* trigonal ZrSn2Se6 in #164, Cl incorporated on the Se sublattice (ClSe) (site 3 of 3), on 1 of 24 sublattice sites: r2SCAN+rVV10 theoretical occupied-unoccupied gap 0.000 eV
* hexagonal InGaO3, Re incorporated on the Ga sublattice (ReGa), doped with 12.5% rhenium: HSE06 hybrid DFT (remark: doubtful) total spin magnetic moment of the cell 4 Bohr magnetons, maximum site-projected spin moment 3.314 Bohr magnetons
* trigonal ScAl2Si2 in #164, (10-11) facet, film 9.3 angstroms in thickness: HSE06 hybrid DFT WF 3.60 eV
* rhombohedral Ag6Cu in #166, (11-20) facet, film 7.1 angstroms in thickness: WC density of states within about 0.2 eV of the Fermi energy 0.284 states/eV per atom
* monoclinic zirconium dioxide in #14, (0 0 1) facet, film 10.4 angstroms in thickness: r2SCAN meta-GGA (remark: doubtful: it includes the strain energy of another functional's geometry) specific surface energy 1.55 J/m2 [observed: ZrO2 (monoclinic, P21/c): mean surface energy 1.9 J/m² (surface enthalpy, derived from experimental data)]
* trigonal ZrPtS3Se in #156, Cl incorporated on the S sublattice (ClS) (site 3 of 3), on 1 of 12 sublattice sites: r2SCAN+rVV10 (remark: doubtful) total spin magnetic moment of the cell 0.333 Bohr magnetons, maximum site-projected spin moment 0.057 Bohr magnetons
* Mg2AgO6I in R3: HSE12s+SOC theoretical occupied-unoccupied gap 2.753 eV
* B2S2O9, neutral vacancy on the O sublattice (VO) (site 5 of 5) in a sheet, 52-atom supercell: GGA-PBEsol (remark: doubtful) EA 2.77 eV